Simulation summary

Experimentally, GaAs (F-43m) has a longitudinal speed of sound of 5.24 km/s, a transverse speed of sound of 3.35 km/s (300 K) and a Debye temperature of 344 K (0 K). With MACE-MPA-0 (machine-learned potential), we obtain for rocksalt GaAs [Fm-3m, cubic] a longitudinal speed of sound in a polycrystal of 4.382 km/s, a transverse speed of sound in a polycrystal of 2.364 km/s and an elastic Debye temperature of 294.7 K.
With DFT (PBEsol), we obtain for a two-dimensional (2D) nanosheet of HfSn<sub>2</sub>Se<sub>6</sub> a computed band gap of 0.3 eV.
Calculations on Ca<sub>3</sub>Ga [Fm-3m, cubic] with r2SCAN meta-GGA yield a lattice constant a of 7.856 Å, a density of 2.602 g/cm³, a mean distance to the nearest neighbour of 3.402 Å, a shortest distance from Ca to its first shell of neighbours of 3.402 Å and a longest distance from Ca to its first shell of neighbours of 3.402 Å.
Calculations on TaWN<sub>2</sub> [Pmm2, orthorhombic] (using the VWN<sub>2</sub> cell parameters) with DFT (PBE) yield a density of states within about 0.2 eV of the Fermi level of 0.339 states/eV per atom.
Calculations on Zn<sub>3</sub>InScO<sub>6</sub> [R3m, rhombohedral] (ε = +3% along [11-20], all other strain components zero) with PET-OMAD-S (machine-learned potential) yield an energy relative to the unstrained cell of 7.787 meV/atom and a uniaxial stress, positive in tension of 6.491 GPa.
Calculations on BaSrTi<sub>2</sub>O<sub>6</sub> [P4mm, tetragonal] ((001) in-plane biaxial strain of +3%, no out-of-plane cell relaxation) with DFT (PBEsol) yield an energy relative to the unstrained cell of 26.54 meV/atom and a mean in-plane stress, positive in tension of 10.82 GPa.
With PET-MAD-S 1.6 (machine-learned potential), we obtain for HfTi<sub>2</sub>TaSi<sub>8</sub> [Pm, monoclinic] a shear modulus (Hill average) of 97.15 GPa, a Young's modulus (Hill average) of 237.1 GPa, a Poisson's ratio (Hill average) of 0.220, a longitudinal speed of sound in a polycrystal of 6.510 km/s, a transverse speed of sound in a polycrystal of 3.900 km/s and an elastic Debye temperature of 524.1 K.
Calculations on Pb<sub>2</sub>ZrTiO<sub>6</sub> [P4mm, tetragonal] with DFT (PBE) yield a computed smallest direct gap of 1.985 eV.
With DFT (PBE), we obtain for tetragonal BaNi<sub>2</sub>As<sub>2</sub> (uniaxially strained by +1% along [001]) a density of states at the Fermi level of 0.778 states/eV per atom, an energy relative to the unstrained cell of 0.219 meV/atom and a uniaxial stress, positive in tension of 0.341 GPa.
With DFT (PBEsol), we obtain for Ca<sub>3</sub>ZnF<sub>8</sub> [Cmmm, orthorhombic] (-3.6% isotropic strain within the (100) plane) a longest distance from Ca to its first shell of neighbours of 2.235 Å and a strain normal to the (100) plane of 1.976 %.
Calculations on SnZnO<sub>2</sub> [P3m1, trigonal] with r2SCAN meta-GGA yield a formation energy of -1.2 eV/atom.
Calculations on V<sub>2</sub>RuFe [P4/mmm, tetragonal] (-1.6% isotropic strain within the (100) plane) with CHGNet 0.3.0 (machine-learned potential) yield a volume of 13 Å³/atom.